DFT results

## Hf4S4TeSe3 (P1)
DFT-LDA results
remark: doubtful: it includes the strain energy of another functional's geometry
enthalpy of mixing ΔH_mix from the C2/m end members HfSSe and HfSTe: 5.510 meV atom⁻¹